Simulation summary

r²SCAN run on α-Al2O3 (space group R-3c), C on Al's site next to N on O's site, charge 0, atom: N with 1 C at 1.29 Å and 3 Al at 1.94 to 2.14 Å, part of the defect finished: ground-state Bader charge of N = -1.75 e